{"formula": "BiAlIrO6 (bismuth aluminum iridium oxide)", "sg": "P312", "xc": "DFT (r2SCAN)", "volume [Å³/atom]": 12.1}
{"formula": "Cs2BeTeS", "sg": "Ima2", "xc": "HSEsol", "volume [Å³/atom]": 34.0}